{"compound": "gas-phase reaction Si(CH3)3(NHSi(CH3)3) + Si(OH)3(Si(OH)3) → Si(CH3)3(Si(OH)3) + Si(CH3)3(NHSi(OH)3)", "system": "second reactant: a molecular model of an oxygen vacancy, which is an Si-Si bond; surface modeled: silica", "method": "PW6B95-D3(BJ)//ωB97X-D3(BJ)", "remark": "not checked against measurements", "enthalpy of activation at 298 K (singlet pathway, from separated reactants) [kJ/mol]": 98.9}
{"compound": "bare monoclinic HfO2(-111)", "system": "ordered monolayer of the alcohol C4H10O (R-OH → RO* + H*, R = butyl, H* on a surface anion), 4.58 molecules per nm², 2 per cell", "method": "r2SCAN+rVV10 on rev-vdW-DF2 geometries", "remark": "this kind of calculation missed its lab check; such changes were mostly too negative; protons moved, so the layer isn't quite the equation's product", "WF shift vs. uncoated substrate (flat-band vacuum-level step) [eV]": -1.52}
{"compound": "reaction 2 Ni(acac)2(g) + SiHCl3(g) + 15 H2(g) → Ni2Si(s) + 10 C2H4(g) + 3 HCl(g) + 8 H2O(g)", "system": "acac: acetylacetonate", "method": "RPBE//rev-vdW-DF2", "remark": "this method missed its lab check, putting depositions too far uphill", "reaction energy without zero-point or thermal corrections [eV]": -0.86, "reaction free energy at 200 °C with each gas at 1 bar [eV]": -3.37, "reaction free energy at 300 °C with each gas at 1 bar [eV]": -4.24, "reaction free energy at 400 °C with each gas at 1 bar [eV]": -5.04}
{"compound": "Sc-substituted rutile TiO₂ (8-f.u. supercell, 2 Sc_Ti, 1 oxygen vacancy)", "system": "most stable configuration found, (101)-oriented film pseudomorphic on MoO₂, P1 symmetry, axes of the ideal rutile cell", "method": "PBEsol", "remark": "not checked against measurements; undoped rutile TiO2 comes out much too soft; includes local shifts around the defects", "site-averaged Ti polar displacement δ_a [Å]": 0.059, "avg. Ti polar shift ∥ b [Å]": 0.071, "average c-axis polar displacement of titanium atoms [Å]": 0.000, "formal-charge ionic polarization [μC cm⁻²]": 8.2}
{"compound": "wurtzite ZnO with Be on 8.33% of the cation sites", "system": "(0001) film at +1% biaxial strain, one quasi-random Zn44Be4O48 cell", "method": "r2SCAN+rVV10", "remark": "not checked against measurements", "static dielectric constant in the c-plane, strain-clamped": 8.82, "static relative permittivity ε_r along c at constant strain": 9.69}
{"compound": "Ru(CH₂CHCHCH₂)(CO)* → Ru(CH₂CHCHCH₂)* + CO* on Ru(0001)", "method": "RPBE//rev-vdW-DF2", "remark": "this method puts whole depositions too far uphill", "energy of reaction with all species adsorbed separately [eV]": -0.14}
{"compound": "the product complex of the gas-phase ligand exchange TaBr5 + Zn(C2H5)2 → Ta(C2H5)Br4 + Zn(C2H5)Br", "system": "singlet", "method": "r2SCAN-D4//ωB97X-D3(BJ)", "remark": "not checked against measurements", "ΔH(298 K) relative to separated reactants [kJ/mol]": -104.8}
{"compound": "the reaction Mo(NH)Br* → Mo(NH)* + Br* on Mo/N-terminated β-Mo2N(001)", "method": "rev-vdW-DF2", "remark": "the saddle has no imaginary mode on a rigid slab; the program warned about an electronic state", "d_TS(Mo-Br), breaking bond [Å]": 3.71, "total net Bader charge of the adsorbed species in the TS geometry [e]": -0.83, "ZPVE correction to the forward barrier height [eV]": -0.03}
{"compound": "reaction Co(tmeda)Cl* + Al(CH3)2Cl2* → Co(tmeda)(CH3)Cl* + Al(CH3)Cl2* on Al/Co-terminated CoAl(110)", "system": "tmeda: tetramethylethylenediamine", "method": "harmonic transition-state theory on rev-vdW-DF2", "remark": "this method missed its lab check on barriers; a bond is so stretched that an adsorbate may be little more than its pieces; a pose with a barely broken bond is lower; the barrier may be far too high, as the path may not begin at the reactant's lowest pose; only an estimate, as no saddle converged", "log10 of the forward rate constant in s⁻¹ at 200 °C, per site at unit coverages": -18.2, "log10 of the forward rate constant in s⁻¹ at 300 °C, per site at unit coverages": -13.0, "log10 of the forward rate constant in s⁻¹ at 400 °C, per site at unit coverages": -9.3}
{"compound": "Pt", "space_group": "#225", "system": "Mg–vacancy pair moving on the Pt sublattice, path: the lowest for long-range travel", "method": "RPBE", "remark": "a rival form or path lies close; the same calculation in PBEsol missed its lab check", "ΔP_min, lowest principal value of the transition-state elastic dipole tensor less the orientational average of the ground-state one (P > 0 for expansion) [eV]": 0.1, "intermediate principal value of the saddle-point elastic dipole tensor relative to the orientation-averaged ground state (positive = expansive) [eV]": 4.2, "ΔP_max, largest principal elastic dipole of the transition state after subtracting the orientation-averaged ground-state dipole (positive for dilatation of the crystal) [eV]": 10.7}
{"compound": "gas-phase reaction Sr(mmp)2 → Sr(mmp) + mmp", "system": "mmp: 1-methoxy-2-methyl-2-propoxo", "method": "a collision-limit estimate on ωB97M(2)//PBE0-D3(BJ)", "remark": "not checked against measurements", "log₁₀ of the upper-bound high-pressure-limit rate coefficient in s⁻¹ at 200 °C": -27.2, "log₁₀ of the upper-bound high-pressure-limit rate coefficient in s⁻¹ at 300 °C": -18.8, "log₁₀ of the upper-bound high-pressure-limit rate coefficient in s⁻¹ at 400 °C": -12.9}
{"compound": "non-crystalline HfO₂ layer over a non-crystalline SiO₂ underlayer", "system": "Hf atom (bonded to 5 O at 1.94 to 2.19 Å and 1 F at 2.33 Å; bonded to the added F; 1.4 Å into the amorphous HfO2 from the interface) at an O vacancy with added F (charge +1; 0.1 Å into the amorphous HfO2 from the interface) in a stack", "method": "HSE06", "remark": "one small model of the interface", "hafnium partial atomic charge (IAO scheme, ground state) [e]": 1.56}
{"compound": "Al₂O₃", "space_group": "#167", "system": "corundum structure, equibiaxial tensile strain in the (112̄0) plane, out-of-plane stress relaxed", "method": "r2SCAN", "length of the most stretched Al–O bond at 0% biaxial strain [Å]": 1.967, "length of the most stretched Al–O bond at 0.8% biaxial strain [Å]": 1.983, "length of the most stretched Al–O bond at 2% biaxial strain [Å]": 2.007, "length of the most stretched Al–O bond at 4% biaxial strain [Å]": 2.054, "length of the most stretched Al–O bond at 6% biaxial strain [Å]": 2.106, "length of the most stretched Al–O bond at 8% biaxial strain [Å]": 2.171}
{"compound": "an isolated pair of neutral Au and Pb atoms", "system": "lowest electronic state found, spin-unrestricted", "method": "scalar-relativistic r2SCAN", "N↑ − N↓ at 1 Å separation": 1, "N↑ − N↓ at 1.1 Å separation": 1, "N↑ − N↓ at 1.2 Å separation": 1, "N↑ − N↓ at 1.3 Å separation": 3, "N↑ − N↓ at 1.4 Å separation": 3, "N↑ − N↓ at 1.5 Å separation": 3}
{"compound": "CoSi", "space_group": "#198", "system": "(110) slab, outer planes as cut: Co/CoSi/Si/Si at depths of 0.0/0.7/1.2/1.6 Å", "observed": "CoSi (P213): work function 4.87 eV (polycrystal)", "method": "RPBE//rev-vdW-DF2", "remark": "not checked against measurements", "work function [eV]": 4.34}
{"compound": "reaction Rh(CH2CHCHCH2)Cp(g) + 1/2 CH3OH(g) → Rh(s) + CH2CHCHCH2(g) + 1/2 HCHO(g) + 5/2 C2H2(g) + 1/2 H2(g)", "method": "ωB97M(2) with measured sublimation enthalpies", "remark": "the same calculation in ωB97M-V missed its lab check", "enthalpy change of the reaction at 298 K [eV]": 5.41}
{"compound": "gaseous Pt(CH3C(O)CHC(CH2)O)(acac)", "system": "acac: acetylacetonate", "method": "ωB97X-D3(BJ)", "molecular dipole moment [D]": 0.32}
{"compound": "the gas-phase reaction CH3CH(CH3)NHCCH → CH3CHCH2 + CHCNH2", "method": "PBE0-D3(BJ)", "remark": "not checked against measurements", "molar reaction enthalpy at 298 K [kJ/mol]": 89.1, "ΔrS at 298 K, 1 bar [J/(mol K)]": 168}
{"compound": "the gas-phase ion-pair formation e⁻ + TaCl3Br → TaCl2Br⁺ + Cl⁻ + e⁻", "method": "PBE0-D3(BJ)//ωB97X-D3(BJ)", "remark": "not checked against measurements", "thermochemical threshold at 0 K [eV]": 8.33}
{"compound": "*NCH₂CH₂N → *NCH₂CHN + *H on the Al/Ni-terminated NiAl(110) facet", "method": "harmonic transition-state theory on r2SCAN+rVV10//rev-vdW-DF2", "remark": "the same calculation in rev-vdW-DF2 missed its lab check on barriers", "base-10 logarithm of the forward reaction rate constant in s⁻¹ at 200 °C": 5.2, "base-10 logarithm of the forward reaction rate constant in s⁻¹ at 300 °C": 6.6, "base-10 logarithm of the forward reaction rate constant in s⁻¹ at 400 °C": 7.6, "lg(k_rev/s⁻¹) at 300 °C, site-normalised, unit coverages": 7.3}
{"compound": "CuAl₂", "space_group": "#140", "system": "freestanding 0.99 nm thick membrane with (110) surface orientation, made, 9 atomic planes, both surfaces truncated at the Al plane 1.35 Å above the next Al plane, ordered array of 4.9 F adatoms per nm² on the upper surface", "method": "r2SCAN", "relaxed interlayer spacing d_1,2 (layers numbered from the top) [Å]": 1.478, "relaxed interlayer spacing d_2,3 (layers numbered from the top) [Å]": 0.616, "relaxed interlayer spacing d_3,4 (layers numbered from the top) [Å]": 0.844}
{"compound": "Li and Ti co-doped wurtzite AlN (4.17% and 8.33% of cation sites, respectively)", "system": "single-domain, fully relaxed Al₄₂Ti₄Li₂N₄₈ supercell, one special quasi-random structure", "method": "r2SCAN+rVV10", "remark": "this method missed its lab check", "piezoelectric modulus d33 [pm/V]": 6.9, "piezoelectric modulus d31 [pm/V]": -2.7, "piezoelectric modulus d15 [pm/V]": -2.4, "d33,f of a substrate-clamped film along the c axis [pm/V]": 5.05}
{"compound": "AlN", "space_group": "#186", "system": "thallium on an aluminum site at an I2-type (0001) stacking fault, q = 0", "method": "PBEsol on r2SCAN geometries", "remark": "not checked against measurements", "E_seg at the site nearest the fault plane, negative for binding [eV]": -0.306}
{"compound": "hexagonal MoSi₂", "system": "Ta interstitial", "method": "DD-RSH-CAM", "remark": "an unsure finite-size correction; a lower state may be missing; the guest may have taken a host atom's site; spin-orbit coupling matters here, and is left out; less sure for a partly filled d or f shell; this method missed its lab check", "ε(+1/-1) − E_v [eV]": 0.15, "E_c − ε(+1/-1) [eV]": 0.21}